First-principles data

At the optB88-vdW//rev-vdW-DF2 level, Ti(N(CH3)2)2Cl2 adsorbed on Si-terminated C54-TiSi2(111) precovered with 7.3 CH3 per nm² (in-plane cell area 1.36 nm²) (remark: the same calculation in rev-vdW-DF2 missed its lab check on clean surfaces; the surface itself rearranges; the layer rearranges into a lower form than its reference; an adsorbed state may be short-lived; the layer has a lower arrangement that the search missed; may include a further rebuilding of the surface; it binds differently on the clean surface) shows a shift in adsorption energy vs. the clean surface (positive if weaker) of 1.27 eV.
According to rev-vdW-DF2, N$_2$H$_4$ adsorbed on Rh(111) precovered with hexafluoroacetylacetonate at 1.3 per nm² (1.57 nm² cell, hfac: hexafluoroacetylacetonate) (remark: this method missed its lab check on clean surfaces; the clean surface's cell may differ in width) has a shift in adsorption energy vs. the clean surface (positive if weaker) of -0.60 eV.
According to rev-vdW-DF2, Al(C2H5)3 adsorbed on Al-terminated γ-TiAl(110) precovered with 3.7 N(CH3)2 per nm² (in-plane cell area 1.37 nm²) (remark: this method missed its lab check on clean surfaces; it may split as it lands; an adsorbed state may be short-lived; it binds differently on the clean surface) has a shift in adsorption energy vs. the clean surface (positive if weaker) of 0.52 eV.
According to rev-vdW-DF2, atomic H adsorbed on Al-terminated RuAl(100) precovered with 2.5 (EtCp) per nm² (in-plane cell area 1.61 nm²) (remark: this method missed its lab check on clean surfaces; the layer rearranges into a higher form than its reference, and a lower one may exist; the search may have missed a lower arrangement of the layer; the clean surface was searched harder than the layer; the clean surface's cell may differ in width) has a shift in adsorption energy vs. the clean surface (positive if weaker) of 0.29 eV.
According to r²SCAN+rVV10//rev-vdW-DF2, MoBr$_4$ adsorbed on Si-terminated Mo$_3$Si(110) precovered with 14.8 H per nm² (in-plane cell area 1.35 nm²) (remark: the same calculation in rev-vdW-DF2 missed its lab check on clean surfaces; the layer rearranges into a higher form than its reference, and a lower one may exist; an adsorbed state may be short-lived; it may split as it lands) has a shift in adsorption energy vs. the clean surface (positive if weaker) of 0.17 eV.
According to r²SCAN+rVV10//rev-vdW-DF2, MoO2(acac)2 adsorbed on Mo(110) precovered with 4.6 NH per nm² (1.75 nm² cell, acac: acetylacetonate) (remark: the same calculation in rev-vdW-DF2 missed its lab check on clean surfaces; an adsorbed state may be short-lived) has a shift in adsorption energy vs. the clean surface (positive if weaker) of 0.52 eV.
According to optB88-vdW//rev-vdW-DF2, CH3OH adsorbed on Ru(10-15) precovered with 1.8 acac per nm² (1.69 nm² cell, acac: acetylacetonate) (remark: the same calculation in rev-vdW-DF2 missed its lab check on clean surfaces; the clean surface's cell may differ in width) has a shift in adsorption energy vs. the clean surface (positive if weaker) of -0.39 eV.
At the optB88-vdW//rev-vdW-DF2 level, SiHCl2 adsorbed on Si-terminated MnP-type RhSi(011) (axes b < a < c) precovered with 12.6 Si per nm² (1.58 nm² cell) (remark: the same calculation in rev-vdW-DF2 missed its lab check on clean surfaces; an adsorbed state may be short-lived; the search may have missed a lower arrangement of the layer) shows a shift in adsorption energy vs. the clean surface (positive if weaker) of 0.48 eV.